Computed values

Cl on S's site near the interface of amorphous HfO2 on monolayer MoS2, interface 1, 1.3 Å deep in the monolayer MoS2
functional: HSE06+D3(BJ)
remark: one site in one model; shallow levels aren't counted; includes a wider rearrangement of the stack; a broken-symmetry spin state; its depth differs with its charge
lowest-energy charge state when the Fermi level lies at the monolayer MoS2 valence-band edge: 1 e
ground-state defect charge q with ε_F at the monolayer MoS2 conduction-band minimum: -3 e

onefold-coordinated O atom bonded to a single Si near the interface of amorphous SiO2 on monolayer MoS2, d_int = 0.5 Å (in a-SiO2, from interface #1)
functional: HSE06+D3(BJ)
remark: one site in one model; shallow levels aren't counted; includes a wider rearrangement of the stack
lowest-energy charge state when the Fermi level lies at the monolayer MoS2 valence-band edge: 1 e
ground-state defect charge q with ε_F at the monolayer MoS2 conduction-band minimum: -1 e